HSE06 hybrid DFT run on BaSnS3 [Pnma, orthorhombic] finished: E_f = -1.2 eV per atom
HSE06 hybrid DFT run on Cu2HgSnSe2S2 [C2, monoclinic] finished: E_f = -0.4 eV per atom
r²SCAN+rVV10 run on PtSeS [P3m1] finished: E_f = -0.4 eV per atom
r²SCAN+rVV10 run on CuScSnS3 [Pnma] finished: E_f = -1.1 eV per atom
r2SCAN meta-GGA run on DyCu3Mn4O12 [Im-3] finished: E_f = -1.9 eV per atom
r2SCAN meta-GGA run on pyrite-type PtBi2 finished: E_f = -0.3 eV per atom
r2SCAN meta-GGA run on NaVF6 [C2/m, monoclinic] finished: E_f = -3.0 eV per atom
r²SCAN+U run on CaWF6 [R-3, rhombohedral] finished: E_f = -3.3 eV per atom